1. layered MoLiO2(10-10) (space group R-3m, rhombohedral), slab thickness = 4.0 Å: r²SCAN work function φ 3.83 eV
2. ZnCuMg4, (100)-oriented film, ≈13 Å thick, Mg → Ca substitution at the outermost Mg sites: PBEsol work function φ 2.90 eV
3. Ta2TiSi2(100) (space group P4/mbm, tetragonal), slab thickness = 13.2 Å: r2SCAN+SOC work function φ 4.31 eV
4. AlAuNiZr(11-20) (space group P-3m1, trigonal), slab thickness = 10.6 Å: SOGGA work function φ 4.37 eV
5. CuNiLaSi2, (100)-oriented film, approximately 8 Å thick, indexed in the ordered unit cell, with Au on the outermost Cu sites: PBEsol work function φ 4.00 eV
6. NbHf3CN2(010) (space group Imm2, orthorhombic), slab thickness = 4.5 Å: r2SCAN+SOC work function φ 2.93 eV
7. TiHoGe(001) (space group P4/nmm, tetragonal), slab thickness = 7.6 Å: PBEsol+U work function φ 2.83 eV
8. AlY (space group Pm-3m), (110) surface, 10.1 Å film: PBEsol work function φ 3.33 eV
9. Au3Y2La3, (001)-oriented film, ≈11-Å-thick layer, indices in the ordered crystal's lattice basis: WC work function φ 2.02 eV
10. FeZn2 (space group I4/mmm), (110) surface, 3.6 Å film: LDA work function φ 3.71 eV
11. Zn2Ni3Hf(10-10) (space group P-3m1, trigonal), slab thickness = 7.2 Å: HSE06 work function φ 3.90 eV
12. Y2Ir3Ga (space group P63/mmc), (10-10) surface, 9.5 Å film: PBEsol work function φ 3.53 eV
13. ZnTaTiC, (11-20)-oriented film, approximately 9 Å thick, indexed in the ordered unit cell, with Zr on the outermost Ti sites: HSE06 work function φ 2.87 eV
14. AgP2F12 (space group P-1, triclinic), freestanding sheet, 2L: r2SCAN+D3(BJ) work function φ 9.83 eV
15. InTi3N(010) (space group C2/m, monoclinic), slab thickness = 8.3 Å: HSE06 work function φ 3.77 eV
16. MoHfGe(001) (space group Pnma, orthorhombic), slab thickness = 16.5 Å: r²SCAN work function φ 4.35 eV